r2SCAN meta-GGA predicts that pyrite P₂Pt (temperature: 300 K) has a phonon thermal conductivity of 65 W m⁻¹ K⁻¹, an isotope-pure lattice thermal conductivity (LTC) of 68 W m⁻¹ K⁻¹, a κL at 100 nm grain size of 21 W m⁻¹ K⁻¹, a thermal diffusivity α (lattice only) of 30 mm²/s, a volumetric heat capacity at constant volume of 2.19 MJ/(m³ K) and a heat-capacity-weighted phonon–phonon linewidth in per cent of frequency of 0.14. Experiment gives it a thermal conductivity of 0.26 W/(cm K) (polycrystal, 300 K, hot-pressed).